Simulation summary

Within PBE0-D3(BJ), the gas-phase reaction Zn(iPr)2 + H2O → Zn(iPr)(OH) + C3H8 is found to have an absolute wavenumber of the transition state's imaginary normal mode of 1352 cm^-1, a r‡(O···H), breaking of 1.224 Å, a r‡(Zn···C), breaking of 2.214 Å, a transition-state C-H bond length (bond being formed) of 1.452 Å and a transition-state Zn-O bond length (bond being formed) of 2.019 Å.

The reaction NH2* + BuSH → SBu* + NH3 (BuSH = butanethiol) on AlN(0001) with 0.75 ML NH2 + 0.25 ML NH3 on the surface Al atoms (1.00 nm² cell) was studied in HSE06-D3(BJ)//r2SCAN+rVV10 (remark: r2SCAN+rVV10 missed its lab check on barriers; the polar slab has an unscreened field; the saddle may be that of another motion), where its ETS − EIS, with the adsorbed state as initial state (IS) equals 1.99 eV and its transition-state energy referenced to the reactants at infinite separation equals 1.43 eV.

Within r2SCAN, an O atom (bonded to 3 In; 2.80 Å from the defect) at an O vacancy holding one H (charge -1; as H on metal; the missing O was bonded to 2 In and 2 Zn; nearest metals Zn at 1.8 Å, In at 2.0 Å, Zn at 2.3 Å, In at 2.7 Å and In at 3.7 Å) in a-In–Ga–Zn–O with cation ratio In:Ga:Zn = 5:1:6 (remark: such values missed their lab check; a learned potential made the glass; it may ionize in a larger cell; metals trap two of the electrons, and in HSE06 such forms are almost never as stable as charge +1) is found to have a ¹⁷O quadrupolar coupling constant C_Q of 4.43 MHz and an electric-field-gradient (EFG) asymmetry η of 0.31.

Within RPBE, grain-boundary Co in bcc W, S3 (111)[1-10] symmetric tilt boundary (one solute atom per 0.70 nm²) (remark: the same calculation in r2SCAN missed its lab check) is found to have an E_seg at the most favorable segregation site, relative to a substitutional site in bulk W (negative if bound) of -1.65 eV.

gaseous PtOCl⁻ (triplet, anion of: chlorooxoplatinum) was studied in B2GP-PLYP-D3(BJ)//ωB97X-D3(BJ) (remark: the singlet is spin-contaminated, so the true gap is probably about twice this), where its ΔE_elec(singlet − triplet) equals 0.29 eV.

The band of the symmetric C-H stretch of CH3 bonded to N (one mode per cell) at the reacting site after the step N-H* + SiMe2(NMe2)2 → N-SiMe(NMe2)2* + CH4 on β-Si3N4(0001) with 6.0 NH2/nm² and 6.0 NH/nm² (1.5 nm² cell) was studied in PBEsol (remark: not checked against measurements; the product may have lower forms; rough, from few k-points), where its absolute IR intensity A per cell (E ∥ surface, both directions summed) equals 50 km/mol.

N2* on Hf/N-terminated HfN(100) was studied in optB88-vdW//rev-vdW-DF2 (remark: the same calculation in rev-vdW-DF2 missed its lab check on binding energies; the program warned about an electronic state), where its harmonic ΔG_ads at 200 °C, 10 Pa equals 0.30 eV, its harmonic ΔG_ads at 300 °C, 10 Pa equals 0.51 eV and its harmonic ΔG_ads at 400 °C, 10 Pa equals 0.72 eV.

Within r2SCAN on r2SCAN+rVV10 geometries, the reaction Al-O + H2O → Al-OH + H-O of one molecule with one Al-O bond in Al2O3 glass (at one 1.72 Å bond picked for a low transition state, with the attacked Al bonded to 4 O, and the leaving O to 3 Al at angles of 127° and 148° to the bond) (remark: not checked against measurements; a learned potential made the glass; other bonds change too; the search is unsure in glasses with a metal; includes a lasting rearrangement of the glass) is found to have a reactant complex energy with respect to the isolated molecule and the empty glass of -0.66 eV.

wurtzite Zn0.67Mg0.33O with Be on 8.33% of the cation sites (stress-free, one quasi-random Zn28Mg16Be4O48 cell, uniform polarization reversal through the layered hexagonal structure) was studied in HSE06 on r2SCAN+rVV10 geometries (remark: not checked against measurements), where its polarization reversal barrier equals 92.4 meV per formula unit.

An In atom (bonded to 6 O; 3.01 Å from the defect) at an O vacancy holding two H (charge +2; as one H on metal and a hydroxyl; the missing O was bonded to 2 In and 2 Zn; nearest metals In at 1.9 Å, In at 2.1 Å, Zn at 2.4 Å, Zn at 3.1 Å and Ga at 3.6 Å) in amorphous InGaZnO4 of low density (5.53 g/cm³) was studied in r2SCAN (remark: not checked against measurements; a learned potential made the glass; without the cell's charged background, about 0.2 eV higher per unit of positive charge; with the core hole its sign may differ), where its initial-state In 1s binding energy relative to the average for indium in the defect-free film equals 0.09 eV and its initial-state In 1s core-level binding energy shift relative to the same atom in the defect-free structure equals 0.39 eV.

The band of the rock of CH3 bonded to C (mixed with the rock of CH2 bonded to C and N; the 3rd highest in wavenumber of 4 such; one mode per cell) at the reacting site after the step Ge-H* + Hf(NEtMe)4 → Ge-Hf(NEtMe)3* + HNEtMe on H/Ge(100)-(2×1) at 1 ML coverage (one H on each dimerized Ge) (1.3 nm² cell) was studied in r2SCAN+rVV10 (remark: the product may have lower forms), where its relative weight of the specified vibration in the band equals 46 %.

LiPt7 (Fm-3m) ((111) top surface, current along [10-1], single crystal with fully diffuse surfaces) was studied in r2SCAN + a Boltzmann size-effect model (remark: not checked against measurements; its bulk resistivity comes from a calculation that missed its lab check), where its electrical resistivity as a 5 nm thin film at 295 K equals 14.7 micro-ohm cm, its electrical resistivity as a 10 nm thin film at 295 K equals 13.0 micro-ohm cm and its electrical resistivity as a 20 nm thin film at 295 K equals 12.1 micro-ohm cm.

Within r2SCAN-D4//ωB97X-D3(BJ), the gas-phase abstraction reaction of NbF5 with SiCl3 to give NbF4 and SiCl3F (remark: the same calculation in ωB97M-V missed its lab check on transition metals' reaction enthalpies) is found to have a reaction enthalpy ΔHr (298 K) of -88.1 kJ/mol.

Within r2SCAN+rVV10, BuOH adsorbed on bare TiN(100) (coverage 0.86 per nm², intact) is found to have a deformation energy of the surface of 0.05 eV, a distortion energy of the adsorbate, E_dist,ads of 0.04 eV, an interaction energy between the distorted adsorbate and distorted surface of -1.20 eV and a nonlocal dispersion contribution to the adsorption energy of -0.44 eV.

2-dimethylaminoethanol adsorbed on bare Cu(111) (coverage 1.14 per nm², intact) was studied in r2SCAN+rVV10, where its closest bonding distance of adsorbate N to surface Cu equals 2.22 Å, its largest change in d(C–N) from the free to the adsorbed molecule equals 0.023 Å and its largest change in d(C–H) from the free to the adsorbed molecule equals 0.015 Å.

Tc on Hf's site in monoclinic HfO2 (P21/c) (net spin 2 μB at charge +1 and 3 μB at charge 0) was studied in r2SCAN + one-dimensional multiphonon theory with HSE06 coupling (remark: the host also self-traps holes; from an extrapolated curve; depends on where the coupling is taken; such values missed their lab check badly, and real capture can be far faster), where its hole-capture cross section of the 0 charge state at 300 K, direct multiphonon process equals 1.1e-15 cm².

the gas-phase dissociative ionization e⁻ + GeMeCl2 → GeMeCl + Cl⁺ + 2 e⁻ was studied in ωB97M-V//ωB97X-D3(BJ) (remark: not checked against measurements), where its reaction threshold energy from thermochemistry at 0 K equals 15.56 eV.

dissociative ionization of gas-phase ScHCl2 by electron impact to give ScHCl⁺ + Cl + 2e⁻ was studied in CCSD(T)//ωB97X-D3(BJ) (remark: not checked against measurements), where its reaction threshold energy from thermochemistry at 0 K equals 12.26 eV.

gaseous TiH(OiPr)3 was studied in PBE0-D3(BJ), where its distance from the central Ti to the ligand H atom equals 1.704 Å, its distance from the central Ti to the ligand O atom equals 1.771 Å, its IAO atomic charge at the Ti center equals 1.33 e and its central-atom Ti charge from Bader charge analysis equals 2.19 e.

a free-standing (110) film of 4 cation layers cut from polar orthorhombic (Pca21) ZrO2 (polar axis c, bare) was studied in r2SCAN+rVV10 (remark: the same calculation in HSE06 missed its lab check; the k-mesh can miss a band edge), where its IP (bulk VBM, average of both sides) equals 6.13 eV.

Within RPBE + a Boltzmann size-effect model, D022 HfGa3 (averaged over orientations, single crystal with fully diffuse surfaces) (remark: not checked against measurements; its bulk resistivity comes from a calculation that missed its lab check) is found to have a resistivity of a 5 nm wide square wire at 295 K of 42.4 micro-ohm cm, a resistivity of a 10 nm wide square wire at 295 K of 27.4 micro-ohm cm, a resistivity of a 20 nm wide square wire at 295 K of 19.9 micro-ohm cm and a resistivity of a 50 nm wide square wire at 295 K of 15.5 micro-ohm cm.

the gas-phase reaction SiMe3(OEt) + NH3 → SiMe3(NH2) + EtOH was studied in transition-state theory on r2SCAN-D4//PBE0-D3(BJ) (remark: not checked against measurements; the barrier from the reactants' complex may be much higher), where its common logarithm of the pseudo-unimolecular rate constant in s⁻¹ at 200 °C with the co-reactant at 100 Pa equals -13.1, its common logarithm of the pseudo-unimolecular rate constant in s⁻¹ at 300 °C with the co-reactant at 100 Pa equals -10.4 and its common logarithm of the pseudo-unimolecular rate constant in s⁻¹ at 400 °C with the co-reactant at 100 Pa equals -8.6.

Within transition-state theory on r2SCAN+rVV10, the reaction AlCl3(g) → AlCl2* + Cl* (dissociative adsorption) at the two atoms of one dimer (bare Si and bare Si) on otherwise Cl-covered Si(001)-2×1 (2.36 nm² cell) (remark: this method missed its lab check on barriers) is found to have a decadic logarithm of the unimolecular rate constant (s⁻¹) for reaction of the adsorbed complex at 400 °C of 11.7, a decadic logarithm of the unimolecular rate constant (s⁻¹) for reaction of the adsorbed complex at 600 °C of 11.9, a decadic logarithm of the unimolecular rate constant (s⁻¹) for reaction of the adsorbed complex at 800 °C of 12.0 and a decadic logarithm of the unimolecular rate constant (s⁻¹) for reaction of the adsorbed complex at 1000 °C of 12.1.

F-decorated O vacancy near the interface of amorphous Al2O3 on amorphous In3GaZn2O8 (1.3 Å into the amorphous Al2O3 from interface 1) was studied in r2SCAN (remark: one site in one model; a nearby site is lower; a lower state of another sort isn't counted; a lower structure may be missing; not checked against measurements), where its reaction energy for defect passivation using F2 molecules as source or sink of atoms, Fermi level at the middle of the amorphous In3GaZn2O8 band gap (exothermic negative) equals -4.35 eV and its passivation reaction energy with HF as source and 1/2 H2 as by-product, EF at mid-gap of amorphous In3GaZn2O8 (negative if exothermic) equals -1.53 eV.

Within r2SCAN, a-InAlZnO_x (In:Al:Zn = 1:1:1) (remark: a learned potential made the glass; not checked against measurements) is found to have an average effective mass of electrons of 0.311 mₑ, a high-frequency dielectric constant of 3.66 and a density of 5.12 g/cm³.

wurtzite-structure Ga0.75Sc0.25N with 2.08% of its cation sites occupied by In (stress-free, one quasi-random Ga35Sc12InN48 cell, uniform polarization reversal through the layered hexagonal structure) was studied in r2SCAN+rVV10 (remark: this method missed its lab check; real films switch at far lower fields), where its intrinsic switching field from the maximum slope of the energy path, forward equals 25.4 MV/cm and its homogeneous-switching coercive field from the path's steepest slope, backward equals 25.0 MV/cm.

tungsten at a Σ7 (321)[-111] symmetrical tilt grain boundary in body-centered cubic molybdenum (substituting for Mo, 1.08 solute atoms per nm²) was studied in r2SCAN + Landauer transport (remark: this method missed its lab check on pure metals' clean boundaries; the solute hardly binds there; the solute's site lies off the boundary plane; may not be converged), where its excess specific resistance relative to the clean boundary equals 0.013 fΩ m², its resistance–area product (RA) equals 0.779 fΩ m², its mean reflection coefficient for electrons equals 48.1 % and its conductance per area from the Landauer formula equals 0.6179 ×10¹⁵ S/m².

An inhibitor layer of butylphosphonic acid (bound by BuPO3H2 + OH* → PC4H10O3* + H2O) on non-crystalline SiO2 with 4.1 surface OH groups per square nanometer (1.45 nm² cell) was studied in rev-vdW-DF2//r2SCAN+rVV10 (remark: r2SCAN+rVV10 missed its lab check on layers' densities and losses; one patch of a glass that a learned potential made; the reference surface relaxed to a lower form; the slab has a lower form), where its coverage-dependent reaction energy per added molecule (0 to 0.7 molecules per nm²) equals -0.92 eV, its coverage-dependent reaction energy per added molecule (0.7 to 1.4 molecules per nm²) equals -0.46 eV, its coverage-dependent reaction energy per added molecule (1.4 to 2.1 molecules per nm²) equals -0.48 eV, its coverage-dependent reaction energy per added molecule (2.1 to 2.8 molecules per nm²) equals -0.87 eV, its coverage-dependent reaction energy per added molecule (2.8 to 3.4 molecules per nm²) equals -0.55 eV and its coverage-dependent reaction energy per added molecule (3.4 to 4.1 molecules per nm²) equals 0.45 eV.

Within r2SCAN, Ge-doped GaN (P63mc, 1.39% of N sites substituted, 6.1×10²⁰ cm⁻³) (periodic array of neutral dopants, at the undoped r2SCAN lattice, no spin-orbit coupling) (remark: not checked against measurements) is found to have a computed mean energy of the minority-spin Ge p level in the gap (above the valence band edge) of 1.04 eV, a computed bottom of the minority-spin Ge p level in the gap (above the valence band edge) of 0.81 eV, a computed top of the minority-spin Ge p level in the gap (above the valence band edge) of 1.21 eV, a filling of the minority-spin Ge p level in the gap of 67 % and a share on Ge of the minority-spin Ge p level in the gap of 29 %.

Within PBE0-D3(BJ)//ωB97X-D3(BJ), the gas-phase dissociative electron attachment e⁻ + AgCl(PMe3) → Ag(PMe3)⁻ (as loosely held pieces) + Cl (remark: not checked against measurements) is found to have a reaction threshold energy from thermochemistry at 0 K of 3.63 eV.

the gas-phase reaction e + TeOF → TeO + F⁺ + 2e was studied in ωB97M-V//ωB97X-D3(BJ) (remark: not checked against measurements), where its reaction threshold energy from thermochemistry at 0 K equals 21.12 eV.

the gas-phase ion-pair formation e⁻ + SnH3(OH) → SnH2(OH)⁺ + H⁻ + e⁻ was studied in ωB97M-V//ωB97X-D3(BJ) (remark: not checked against measurements), where its reaction threshold energy from thermochemistry at 0 K equals 9.83 eV.